{"compound": "HZO", "space_group": "Pmmn", "method": "GGA-PBEsol", "electron effective mass m* [m_0]": 0.91}
{"compound": "TiSiC2", "space_group": "P3m1", "system": "+1% biaxial strain in the (0001) plane", "method": "r²SCAN", "remark": "doubtful", "electron effective mass m* [m_0]": 0.93}
{"compound": "KLaTi2O6", "space_group": "P4/mmm", "system": "+1.2% shear strain between [100] and [001]", "method": "LDA", "electron effective mass m* [m_0]": 0.54}
{"compound": "Sr2ZrSnO6", "space_group": "I4/m", "system": "biaxial ε∥ = -0.75%, (001) plane", "method": "r²SCAN", "electron effective mass m* [m_0]": 0.54}
{"compound": "MgCdTe2", "space_group": "P3m1", "system": "at a pressure of 4 GPa", "method": "optB88-vdW", "electron effective mass m* [m_0]": 0.12}
{"compound": "Mg3ZnO4", "space_group": "P3m1", "system": "+3% biaxial strain in the (11-20) plane, other dimensions held", "method": "PBE+D4", "electron effective mass m* [m_0]": 0.30}
{"compound": "ScTaO4", "space_group": "P21", "system": "+4.5% biaxial strain in the (100) plane", "method": "GGA-PBE", "electron effective mass m* [m_0]": 1.47}
{"compound": "AlInPAs", "space_group": "R3m", "system": "biaxial ε∥ = +0.8%, (11-20) plane", "method": "GGA-PBE", "electron effective mass m* [m_0]": 0.07}
{"compound": "SrZn2P2", "space_group": "P-3m1", "system": "strained +3% in shear between [11-20] and [0001]", "method": "GGA-PBEsol", "remark": "doubtful", "electron effective mass m* [m_0]": 0.32}
{"compound": "GeSi7", "space_group": "R3m", "system": "uniaxial [0001] strain of +3%, laterally clamped", "method": "GFN1-xTB (tight binding)", "remark": "doubtful: the gap is so narrow that the bands may be inverted", "electron effective mass m* [m_0]": 0.31}
{"compound": "Zr3GeO8", "space_group": "Pmmm", "method": "GGA-PBE", "electron effective mass m* [m_0]": 0.35}
{"compound": "ScGe2SbSe5", "space_group": "P3m1", "system": "biaxial ε∥ = -2.25%, (0001) plane", "method": "rev-vdW-DF2", "remark": "doubtful: the gap is so narrow that the bands may be inverted", "electron effective mass m* [m_0]": 0.58}
{"compound": "Mo4Se7Te", "space_group": "Cm", "system": "uniaxially strained by +2% along [001]", "method": "rev-vdW-DF2", "remark": "doubtful", "electron effective mass m* [m_0]": 0.61}
{"compound": "tetragonal perovskite BTO", "system": "+3% (100) biaxial strain, out-of-plane dimension fixed", "method": "GGA-PBEsol", "electron effective mass m* [m_0]": 0.65, "experiment": "BaTiO3 (P4mm): electron mass 6.5 m_e (n-type)"}
{"compound": "Ba2HgO3", "space_group": "C2/c", "method": "revPBE+D3(BJ)", "electron effective mass m* [m_0]": 0.52}
{"compound": "Al4Sb3Bi", "space_group": "Cm", "method": "GGA-PBEsol", "electron effective mass m* [m_0]": 0.15}